## SnInPd2Ba (P4/nmm, No. 129)
r²SCAN results
n(In 5p) per atom summed over filled states: 2.1
In 5p-band center vs. EF (occupied states): -2.54 eV
n(Sn 5s) per atom summed over filled states: 1.5
Sn 5s-band center vs. EF (occupied states): -7.50 eV
n(Sn 5p) per atom summed over filled states: 3.0
Sn 5p-band center vs. EF (occupied states): -2.60 eV

## AgPd2Zr2 (P4/mbm, No. 127)
r²SCAN results
Drude plasma frequency: 3.61 eV
root-mean-square Fermi velocity: 3.50 ×10⁵ m/s
λ × ρ0: 14.0 ×10⁻¹⁶ Ω m²
smallest intraband plasma frequency: 3.43 eV
Drude plasma energy (maximum over directions): 3.95 eV
product of resistivity and electron mean free path along the most favourable axis: 14.0 ×10⁻¹⁶ Ω m²

## RuIrS4 (P21/c)
r²SCAN results
remark: metallic, and in good metals electrons carry most of the heat
bulk modulus divided by modulus of rigidity: 1.47
longitudinal sound velocity: 6.66 km/s
transverse wave speed cT: 3.97 km/s
average speed of sound: 4.40 km/s
Debye temperature: 529 K
κ_min: 1.3 W/(m K)

## RaAg2SnS4 (I222)
r²SCAN+rVV10 results
effective mass of electrons: 0.31 m_0

## Rh2NbMg (Fm-3m, No. 225)
r²SCAN results
Fermi-level DOS projected onto Nb 4d orbitals (per eV per Nb atom): 1.19
Fermi-level DOS projected onto Rh 4d orbitals (per eV per Rh atom): 0.78

## NiV2O6·4H2O (C2/c, No. 15)
r²SCAN+U results
remark: elastically unstable
elastic modulus c11: 82.0 GPa
elastic modulus c12: 17.9 GPa
elastic modulus c13: 27.1 GPa
elastic modulus c22: 69.6 GPa
elastic modulus c23: 10.3 GPa
elastic modulus c33: 63.6 GPa

## CsSbO2 (C2/c, No. 15)
r²SCAN results
n(O 2p) per atom summed over filled states: 5.1
O 2p-band center vs. VBM (occupied states): -2.69 eV

## BaCa2As2O8 (R-3, No. 148)
r²SCAN results
Ca quadrupolar coupling constant CQ (absolute value): 0.450 MHz
maximum calcium nuclear quadrupole resonance (NQR) frequency: 0.096 MHz
EFG tensor eigenvalue Vzz for As: -2.97 ×10²¹ V/m²
EFG asymmetry parameter η at the As site: 0.00
As quadrupolar coupling constant CQ (absolute value): 22.3 MHz
maximum arsenic nuclear quadrupole resonance (NQR) frequency: 11.2 MHz

## BaBiTaO6 (P-31c)
HSE results
calculated bandgap: 2.96 eV

## RhCrPtO6 (P-31c, No. 163)
r²SCAN results
Cr spin moment magnitude (with SOC): 1.87 Bohr magnetons
Rh spin moment magnitude (with SOC): 0.36 Bohr magnetons
total spin moment M_spin with spin–orbit coupling (SOC): 1.04 μB per formula unit

## Zn5PdMg2 (I4/mmm, No. 139)
r²SCAN results
Drude plasma frequency: 7.69 eV
root-mean-square Fermi velocity: 10.9 ×10⁵ m/s
λ × ρ0: 9.61 ×10⁻¹⁶ Ω m²
smallest intraband plasma frequency: 7.24 eV
Drude plasma energy (maximum over directions): 7.90 eV
product of resistivity and electron mean free path along the most favourable axis: 9.21 ×10⁻¹⁶ Ω m²

## Fe4NiLa5O15 (C2/m, No. 12)
r²SCAN+U results
on-site magnetic moment m_Ni: 1.47 Bohr magnetons